DFT results

α-Al2O3 in No. 167, Ga–C complex (Ga_{Al}–C_{O}), q = -2 / r2SCAN (remark: such values missed their lab check) / initial-state O 1s binding-energy shift from the perfect crystal (one atom 1.5 Å from the defect's centre): -1.12 eV / initial-state O 1s binding-energy shift from the perfect crystal (one atom 2.1 Å from the defect's centre): -0.80 eV / initial-state O 1s binding-energy shift from the perfect crystal (one atom 2.3 Å from the defect's centre): -1.38 eV / initial-state O 1s binding-energy shift from the perfect crystal (one atom 2.7 Å from the defect's centre): -0.41 eV / initial-state O 1s binding-energy shift from the perfect crystal (one atom 3.0 Å from the defect's centre): -0.61 eV / initial-state O 1s binding-energy shift from the perfect crystal (one atom 3.1 Å from the defect's centre): -1.94 eV